DFT results

Task: estimate the r2SCAN result for PtIn8Bi2 [P4/mmm].
Answer: density 8.61 g/cm³, energy above competing phases 91 meV/atom, cohesive energy 2.78 eV/atom and states at Fermi level 0.45 per eV per atom

Task: estimate the r2SCAN+rVV10 result for KAsS2 [C2/c].
Answer: density 2.69 g/cm³, energy above competing phases 36 meV/atom and cohesive energy 3.28 eV/atom

Task: estimate the r2SCAN result for hexagonal Th2Zr3B10 [P6/mmm, no. 191].
Answer: density 8.12 g/cm³, energy above competing phases 31 meV/atom, cohesive energy 6.86 eV/atom and states at Fermi level 0.11 per eV per atom

Q: What does r2SCAN+D4 give for monoclinic I2O5 [P21/c, no. 14]?
A: The density is 5.20 g/cm³ and the energy above competing phases is -61 meV/atom.
As measured, it has a density of 5.09 g/cm³ (single crystal, X-ray density, X-ray diffraction).

Task: estimate the r2SCAN+rVV10 result for orthorhombic KTlTe3 [Imm2, no. 44].
Answer: density 5.95 g/cm³, energy above competing phases 8 meV/atom and cohesive energy 2.69 eV/atom

Q: What does r2SCAN+rVV10 give for VO2F [Pna21]?
A: The density is 3.60 g/cm³ and the cohesive energy is 5.55 eV/atom.

Task: estimate the r2SCAN+rVV10 result for tetragonal HfNCl [P4/nmm, no. 129].
Answer: density 7.52 g/cm³ and cohesive energy 6.22 eV/atom

Q: What does r2SCAN give for orthorhombic SrAu2 [Imma, no. 74]?
A: The density is 10.79 g/cm³, the energy above competing phases is -57 meV/atom, the cohesive energy is 3.67 eV/atom and the states at Fermi level is 0.28 per eV per atom.

Task: estimate the r2SCAN+rVV10 result for trigonal Mg2AlC [P-3m1, no. 164].
Answer: density 2.24 g/cm³, energy above competing phases 73 meV/atom, cohesive energy 3.82 eV/atom and states at Fermi level 0.19 per eV per atom

Task: estimate the r2SCAN result for rhombohedral BaHf(BO3)2 [R-3c, no. 167].
Answer: density 5.53 g/cm³, energy above competing phases -40 meV/atom and cohesive energy 6.99 eV/atom

Task: estimate the r2SCAN+rVV10 result for rhombohedral CsAu2Tl [R-3m, no. 166].
Answer: density 9.41 g/cm³, energy above competing phases 124 meV/atom, cohesive energy 2.78 eV/atom and states at Fermi level 0.28 per eV per atom

Q: What does r2SCAN+rVV10 give for Cs2PdH4 [P42/mnm]?
A: The density is 3.79 g/cm³, the energy above competing phases is -23 meV/atom and the cohesive energy is 2.54 eV/atom.

Q: What does r2SCAN give for orthorhombic Sc5Zr5Si6 [Amm2, no. 38]?
A: The density is 4.60 g/cm³, the energy above competing phases is 13 meV/atom, the cohesive energy is 5.62 eV/atom and the states at Fermi level is 0.38 per eV per atom.

Q: What does vdW-DF-cx give for orthorhombic RbBi [Pmma, no. 51]?
A: The density is 6.51 g/cm³, the energy above competing phases is 32 meV/atom and the states at Fermi level is 0.22 per eV per atom.

Task: estimate the PBE result for NiAs-type MgTe [P63/mmc].
Answer: density 4.72 g/cm³, energy above competing phases 48 meV/atom and cohesive energy 2.79 eV/atom
As measured, MgTe (phase not stated) has a cohesive energy of 2.86 eV per atom (heats of formation). As measured, MgTe (wurtzite, P63mc) has a density of 3.85 g/cm³.

Task: estimate the r2SCAN result for trigonal Th2N2S [P-3m1, no. 164].
Answer: density 8.96 g/cm³, energy above competing phases -294 meV/atom and cohesive energy 7.16 eV/atom
In the lab, Th2N2S (P-3m1) shows a density of 9.04 g/cm³ (Ce2O2S type, X-ray density, X-ray diffraction).

Task: estimate the r2SCAN result for LuAlF6 [R-3].
Answer: density 4.64 g/cm³, energy above competing phases 29 meV/atom and cohesive energy 5.75 eV/atom

Q: What does r2SCAN give for tetragonal Mg2Zr [I4/mmm, no. 139]?
A: The density is 3.47 g/cm³.

Task: estimate the r2SCAN result for tetragonal TiSi11N16 [P-4, no. 81].
Answer: density 3.52 g/cm³, energy above competing phases 126 meV/atom and cohesive energy 5.93 eV/atom

Q: What does r2SCAN give for tetragonal RaSrHg [I4mm, no. 107]?
A: The density is 6.46 g/cm³, the energy above competing phases is 19 meV/atom, the cohesive energy is 1.61 eV/atom and the states at Fermi level is 0.86 per eV per atom.

Task: estimate the r2SCAN result for C15 Laves phase BaRh2.
Answer: density 9.39 g/cm³, cohesive energy 4.46 eV/atom and states at Fermi level 0.805 per eV per atom

Task: estimate the r2SCAN+rVV10 result for tetragonal YCo2B2 [I4/mmm, no. 139].
Answer: density 6.51 g/cm³, energy above competing phases -46 meV/atom, cohesive energy 5.92 eV/atom and states at Fermi level 0.30 per eV per atom

Task: estimate the r2SCAN+rVV10 result for monoclinic RbAg3TeSe [C2/m, no. 12].
Answer: density 6.56 g/cm³, energy above competing phases -14 meV/atom and cohesive energy 3.08 eV/atom

Task: estimate the r2SCAN+rVV10 result for orthorhombic K2HgTe2 [Ibam, no. 72].
Answer: density 4.72 g/cm³, energy above competing phases -25 meV/atom and cohesive energy 2.40 eV/atom

Task: estimate the r2SCAN+rVV10 result for tetragonal BaCaBi [I4/mmm, no. 139].
Answer: density 5.50 g/cm³, energy above competing phases -56 meV/atom, cohesive energy 3.38 eV/atom and states at Fermi level 0.13 per eV per atom

Q: What does r2SCAN+rVV10 give for K2Pt [Fm-3m]?
A: The density is 4.35 g/cm³, the energy above competing phases is 183 meV/atom and the cohesive energy is 2.61 eV/atom.

Q: What does r2SCAN+rVV10 give for GeTe2 [I-42d]?
A: The density is 5.36 g/cm³ and the cohesive energy is 3.04 eV/atom.

Q: What does r2SCAN+rVV10 give for cubic NaTl2ScF6 [Fm-3m, no. 225]?
A: The density is 6.37 g/cm³, the energy above competing phases is -42 meV/atom and the cohesive energy is 4.68 eV/atom.

Q: What does r2SCAN give for hexagonal HfBe5 [P6/mmm, no. 191]?
A: The density is 6.11 g/cm³, the energy above competing phases is -19 meV/atom, the cohesive energy is 4.48 eV/atom and the states at Fermi level is 0.25 per eV per atom.
When it is measured, the density is 6.006 g/cm³ (X-ray density).

Q: What does PBE give for rhombohedral Tc2Pt [R-3m, no. 166]?
A: The density is 14.64 g/cm³, the energy above competing phases is 91 meV/atom, the cohesive energy is 6.61 eV/atom and the states at Fermi level is 0.75 per eV per atom.

Task: estimate the r2SCAN result for NaAgY2S4 [P2/m].
Answer: density 4.12 g/cm³, energy above competing phases 21 meV/atom and cohesive energy 4.84 eV/atom

Task: estimate the r2SCAN+rVV10 result for orthorhombic CaTe2O5 [Pbcn, no. 60].
Answer: density 4.56 g/cm³, energy above competing phases 32 meV/atom and cohesive energy 4.45 eV/atom